Compound & System & Method & Energy of the highest occupied state referenced to the atom-side vacuum level [eV] & E$_{LUMO}$ − E$_{vac}$ (atom side) [eV] \\
\hline
one Zn atom on free-standing monolayer 1H-WS2 with one W vacancy & where it lands, in a periodic sheet of 80 atoms & r2SCAN+rVV10 & -5.58 & -5.23 \\
free-standing h-BN monolayer with one B vacancy, the 3 atoms bordering it swapped for O, plus one Ca adatom & relaxed adsorbed position, 71 atoms per periodic cell of the sheet & r2SCAN+rVV10 & -3.02 & -1.88 \\